Simulation summary

Task: estimate the HSE06 result for a nearest-neighbor Vac_O–N_O pair in hafnium dioxide (HfO₂) (Pca2₁) (lowest-energy configuration for each charge state) (remark: not checked against measurements).
Answer: lowest principal value of the elastic dipole (positive if it expands the crystal) (charge -1, Fermi level at the valence band top) -1.2 eV, middle principal value of the elastic dipole (positive if it expands the crystal) (charge -1, Fermi level at the valence band top) -0.3 eV and highest principal value of the elastic dipole (positive if it expands the crystal) (charge -1, Fermi level at the valence band top) 4.1 eV

Task: estimate the DD-r2SCAN result for the Cd_C defect in carbon (C) (Fd3̄m) (lowest-energy configuration for each charge state).
Answer: lowest principal value of the elastic dipole (positive if it expands the crystal) (charge 0) 39.9 eV, middle principal value of the elastic dipole (positive if it expands the crystal) (charge 0) 39.9 eV and highest principal value of the elastic dipole (positive if it expands the crystal) (charge 0) 53.4 eV

Task: estimate the PBEsol result for a nearest-neighbor Vac_Ca–Cu_Ca pair in fluorite calcium difluoride (in the lowest-energy configuration along its migration path) (remark: a rival form or path lies close; the supercell may bias an open shell's anisotropy; not checked against measurements).
Answer: lowest principal value of the elastic dipole (positive if it expands the crystal) (charge -2, Fermi level at the valence band top) 4.4 eV, middle principal value of the elastic dipole (positive if it expands the crystal) (charge -2, Fermi level at the valence band top) 4.8 eV and highest principal value of the elastic dipole (positive if it expands the crystal) (charge -2, Fermi level at the valence band top) 11.7 eV

Q: What does r2SCAN give for a nearest-neighbor Vac_Al–B_Al pair in w-aluminium nitride (lowest-energy configuration for each charge state) (remark: not checked against measurements)?
A: The lowest principal value of the elastic dipole (positive if it expands the crystal) (charge -1, Fermi level at the valence band top) is -17.3 eV, the middle principal value of the elastic dipole (positive if it expands the crystal) (charge -1, Fermi level at the valence band top) is -5.6 eV and the highest principal value of the elastic dipole (positive if it expands the crystal) (charge -1, Fermi level at the valence band top) is -0.9 eV.

Task: estimate the HSE06 result for a nearest-neighbor Vac_O–F_O pair in hexagonal germanium oxide (in the lowest-energy configuration along its migration path) (remark: a rival form or path lies close; not checked against measurements).
Answer: lowest principal value of the elastic dipole (positive if it expands the crystal) (charge +1, Fermi level at the valence band top) -4.6 eV, middle principal value of the elastic dipole (positive if it expands the crystal) (charge +1, Fermi level at the valence band top) -3.7 eV and highest principal value of the elastic dipole (positive if it expands the crystal) (charge +1, Fermi level at the valence band top) 1.1 eV

Task: estimate the DD-r2SCAN result for the Ti_Si defect in 4H-carborundum (lowest-energy configuration for each charge state) (remark: not checked against measurements).
Answer: lowest principal value of the elastic dipole (positive if it expands the crystal) (charge 0) 4.9 eV, middle principal value of the elastic dipole (positive if it expands the crystal) (charge 0) 9.0 eV and highest principal value of the elastic dipole (positive if it expands the crystal) (charge 0) 9.0 eV

Q: What does DD-r2SCAN give for the Ag_Hf defect in hafnium zirconate (HfZrO₄) (Pc) (ordered alloy, lowest-energy configuration for each charge state) (remark: not checked against measurements)?
A: The lowest principal value of the elastic dipole (positive if it expands the crystal) (charge -1, Fermi level at the valence band top) is -5.8 eV, the middle principal value of the elastic dipole (positive if it expands the crystal) (charge -1, Fermi level at the valence band top) is 0.3 eV and the highest principal value of the elastic dipole (positive if it expands the crystal) (charge -1, Fermi level at the valence band top) is 9.8 eV.

Task: estimate the HSE06 result for a nearest-neighbor Hᵢ–Mg_Al pair in alpha-aluminium oxide (lowest-energy configuration for each charge state) (remark: not checked against measurements).
Answer: lowest principal value of the elastic dipole (positive if it expands the crystal) (charge 0) 6.0 eV, middle principal value of the elastic dipole (positive if it expands the crystal) (charge 0) 11.7 eV and highest principal value of the elastic dipole (positive if it expands the crystal) (charge 0) 12.8 eV